* CdHgOTe (space group #24), 1:1 superlattice: optB86b-vdW (remark: doubtful: it includes the strain energy of another functional's geometry) formation energy -0.4 eV/atom
* Sr2AgHgBi2 (space group #156), 2:2 superlattice: r2SCAN meta-GGA formation energy -0.7 eV/atom